{"formula": "YScIr2Ge4", "sg": "Immm", "xc": "r2SCAN meta-GGA", "wavelength at the reflectance minimum [nm]": 680, "dip reflectance [%]": 41}
{"formula": "Ga₃IrLa₃Pt₂", "sg": "P6̄2m, no. 189", "xc": "r2SCAN meta-GGA", "wavelength at the reflectance minimum [nm]": 400, "dip reflectance [%]": 41}
{"formula": "CTa₂Te₂", "sg": "R3̄m, no. 166", "xc": "r2SCAN+rVV10", "wavelength at the reflectance minimum [nm]": 570, "dip reflectance [%]": 32}
{"formula": "AuC₂Nb₄Si", "sg": "P6̄m2, no. 187", "xc": "r2SCAN meta-GGA", "wavelength at the reflectance minimum [nm]": 440, "dip reflectance [%]": 47}
{"formula": "SbSn₄Te₅", "sg": "I4/m, no. 87", "xc": "r2SCAN+rVV10", "wavelength at the reflectance minimum [nm]": 480, "dip reflectance [%]": 72}
{"formula": "BY", "sg": "R3̄m, no. 166", "xc": "r2SCAN+rVV10", "wavelength at the reflectance minimum [nm]": 400, "dip reflectance [%]": 29}
{"formula": "CrMoNi₂", "sg": "I4/mmm, no. 139", "xc": "r2SCAN meta-GGA", "wavelength at the reflectance minimum [nm]": 450, "dip reflectance [%]": 61}
{"formula": "ordered Hf₀.₅Ti₀.₅Ir", "sg": "Cmcm, no. 63", "xc": "r2SCAN meta-GGA", "wavelength at the reflectance minimum [nm]": 390, "dip reflectance [%]": 47}
{"formula": "B₂Ir₂Zn", "sg": "I4/mmm, no. 139", "xc": "r2SCAN meta-GGA", "wavelength at the reflectance minimum [nm]": 530, "dip reflectance [%]": 38}
{"formula": "YPd2In", "sg": "Fm-3m", "xc": "r2SCAN meta-GGA", "wavelength at the reflectance minimum [nm]": 460, "dip reflectance [%]": 20}
{"formula": "GaLi₄Mg", "sg": "P6/mmm, no. 191", "xc": "r2SCAN meta-GGA", "wavelength at the reflectance minimum [nm]": 400, "dip reflectance [%]": 35}
{"formula": "Y2Ni5Zn5", "sg": "Pmmm", "xc": "r2SCAN meta-GGA", "wavelength at the reflectance minimum [nm]": 440, "dip reflectance [%]": 47}
{"formula": "AgHfMgSc", "sg": "P4mm, no. 99", "xc": "r2SCAN meta-GGA", "wavelength at the reflectance minimum [nm]": 540, "dip reflectance [%]": 55}
{"formula": "La₂PdPt₄Sn₃", "sg": "P4̄m2, no. 115", "xc": "r2SCAN meta-GGA", "wavelength at the reflectance minimum [nm]": 400, "dip reflectance [%]": 35}
{"formula": "Ca₂InSi", "sg": "Amm2, no. 38", "xc": "r2SCAN meta-GGA", "wavelength at the reflectance minimum [nm]": 520, "dip reflectance [%]": 42}
{"formula": "PdSb₂Sc₆", "sg": "P6̄2m, no. 189", "xc": "r2SCAN meta-GGA", "wavelength at the reflectance minimum [nm]": 490, "dip reflectance [%]": 36}
{"formula": "La4Sb3", "sg": "I-43d", "xc": "r2SCAN+rVV10", "wavelength at the reflectance minimum [nm]": 610, "dip reflectance [%]": 27}
{"formula": "F₈RhTl₂", "sg": "C2/m, no. 12", "xc": "r2SCAN meta-GGA", "wavelength at the reflectance minimum [nm]": 410, "dip reflectance [%]": 3}
{"formula": "La₄PtSTe₂", "sg": "P2/m, no. 10", "xc": "r2SCAN+rVV10", "wavelength at the reflectance minimum [nm]": 570, "dip reflectance [%]": 17}
{"formula": "Au₂ScZn₂", "sg": "I4/mmm, no. 139", "xc": "r2SCAN meta-GGA", "wavelength at the reflectance minimum [nm]": 510, "dip reflectance [%]": 53}
{"formula": "CaScB4", "sg": "P6/mmm", "xc": "r2SCAN meta-GGA", "wavelength at the reflectance minimum [nm]": 720, "dip reflectance [%]": 29}
{"formula": "Al₅CoTa", "sg": "P4/mmm, no. 123", "xc": "r2SCAN meta-GGA", "wavelength at the reflectance minimum [nm]": 420, "dip reflectance [%]": 43}
{"formula": "Ga₃Rh₂", "sg": "I4/mmm, no. 139", "xc": "r2SCAN meta-GGA", "wavelength at the reflectance minimum [nm]": 580, "dip reflectance [%]": 41}
{"formula": "NbCo7", "sg": "Fm-3m", "xc": "r2SCAN meta-GGA", "wavelength at the reflectance minimum [nm]": 530, "dip reflectance [%]": 58}
{"formula": "PdY₆Zn₅", "sg": "Immm, no. 71", "xc": "r2SCAN meta-GGA", "wavelength at the reflectance minimum [nm]": 400, "dip reflectance [%]": 42}
{"formula": "FeRuScZr", "sg": "F4̄3m, no. 216", "xc": "r2SCAN meta-GGA", "wavelength at the reflectance minimum [nm]": 480, "dip reflectance [%]": 46}
{"formula": "CNZr₂", "sg": "P4/mmm, no. 123", "xc": "r2SCAN meta-GGA", "wavelength at the reflectance minimum [nm]": 540, "dip reflectance [%]": 21}
{"formula": "Ta2NbBe9", "sg": "R-3m", "xc": "r2SCAN meta-GGA", "wavelength at the reflectance minimum [nm]": 460, "dip reflectance [%]": 47}
{"formula": "Hf2Ni2Ir", "sg": "P4/mbm", "xc": "r2SCAN meta-GGA", "wavelength at the reflectance minimum [nm]": 440, "dip reflectance [%]": 44}
{"formula": "MgRh₂V", "sg": "Fm3̄m, no. 225", "xc": "r2SCAN meta-GGA", "wavelength at the reflectance minimum [nm]": 520, "dip reflectance [%]": 54}
{"formula": "Ag₄InSb", "sg": "F4̄3m, no. 216", "xc": "r2SCAN meta-GGA", "wavelength at the reflectance minimum [nm]": 640, "dip reflectance [%]": 61}
{"formula": "Si₇Sr₅", "sg": "P6̄2m, no. 189", "xc": "r2SCAN meta-GGA", "wavelength at the reflectance minimum [nm]": 640, "dip reflectance [%]": 34}